At the r²SCAN level, AgZn2F5 (Cmcm) shows a mean onsite force constant of the silver atoms of 60 N/m, a mean onsite force constant of the zinc atoms of 171 N/m and a mean onsite force constant of the fluorine atoms of 99 N/m. At the r²SCAN level, triclinic BaSbF<sub>7</sub> (P-1) shows a mean onsite force constant of the barium atoms of 91 N/m, a mean onsite force constant of the antimony atoms of 817 N/m and a mean onsite force constant of the fluorine atoms of 147 N/m. At the r²SCAN level, orthorhombic calcium thiogallate (Cccm) shows a mean onsite force constant of the calcium atoms of 48 N/m, a mean onsite force constant of the gallium atoms of 191 N/m and a mean onsite force constant of the sulfur atoms of 138 N/m. At the r²SCAN level, KAgF4 (I4/mcm) shows a mean onsite force constant of the potassium atoms of 49 N/m, a mean onsite force constant of the silver atoms of 497 N/m and a mean onsite force constant of the fluorine atoms of 123 N/m.